DFT results

Calculations on the (11-20) surface of WMo6 in R-3 (11.7 Å film) with EAM (force field) yield a surface energy γ of 2.4 J/m². With LDA, we obtain for the (100) surface of PdPb2 in I4/mcm (10.5 Å film) (remark: doubtful: it includes the strain energy of another functional's geometry) a surface energy γ of 0.7 J/m². Calculations on TiPtSi2(100) in Pmn2_1 (3.5 Å thick film) with PBE (remark: doubtful: it includes the strain energy of another functional's geometry) yield a surface energy γ of 1.6 J/m². Calculations on IrSbTe(100) in Pca2_1 (16.0 Å thick film) with PET-OMat-S (machine-learned potential) yield a surface energy γ of 0.9 J/m². With MACE-MPA-0+D3(BJ) (machine-learned potential), we obtain for Al2GaP2As(11-20) in P3m1 (5.9 Å thick film) a surface energy γ of 1.0 J/m². With PBE, we obtain for WMo3(0001) in R-3m (3.6 Å thick film) (remark: doubtful: it includes the strain energy of another functional's geometry) a surface energy γ of 3.1 J/m². With PET-OMAD-S (machine-learned potential), we obtain for HfZrS4(010) in P2_1/m (7.5 Å thick film) a surface energy γ of 0.9 J/m². Calculations on Fe3Co2(010) in Fmmm (5.9 Å thick film) with EAM (force field) yield a surface energy γ of 1.7 J/m². Calculations on the (010) surface of MnFe2 in Cmmm (6.0 Å film) with PET-OMat-S (machine-learned potential) yield a surface energy γ of 2.5 J/m². With AM05, we obtain for PtCu5(100) in C2/m (20.9 Å thick film) (remark: doubtful: it includes the strain energy of another functional's geometry) a surface energy γ of 2.0 J/m². Calculations on the (100) surface of B11 ZrAg in P4/nmm (3.4 Å film) with PBEsol yield a surface energy γ of 1.8 J/m². With LDA, we obtain for monoclinic InGaO3(100) in C2/m (12.7 Å thick film) (remark: doubtful: it includes the strain energy of another functional's geometry) a surface energy γ of 0.7 J/m². Calculations on TiMo(001) in P2_1/m (5.1 Å thick film) with PET-MAD-S 1.6 (machine-learned potential) yield a surface energy γ of 2.7 J/m². Calculations on the (001) surface of Sc2Pt in Pnma (4.1 Å film) with PBEsol (remark: doubtful: it includes the strain energy of another functional's geometry) yield a surface energy γ of 1.4 J/m². Calculations on the (010) surface of FeNiB2 in Pmn21 (15.3 Å film) with PBEsol yield a surface energy γ of 2.8 J/m². With r2SCAN, we obtain for CuPt-type Ga2AsSb(11-20) (8.5 Å thick film) (remark: doubtful: it includes the strain energy of another functional's geometry) a surface energy γ of 0.6 J/m².